Calculated properties

crystal & space group & case & theory & remark & workfunction [eV] & experimental value \\
\hline
Al3Ti (titanium trialuminide) & I4/mmm & (213) surface plane, outer planes as cut: Ti/Al/Al/Al at depths of 0.0/0.4/0.7/1.1 Å, axes: 3.8 × 3.8 × 8.6 Å & r²SCAN+rVV10//rev-vdW-DF2 & not checked against measurements & 3.77 & - \\
W & Im-3m & (110) surface, unreconstructed & LDA on rescaled PBEsol geometries & not checked against measurements & 5.06 & work function 5.1 eV ((110) face, clean metal, UV photoelectron spectroscopy) \\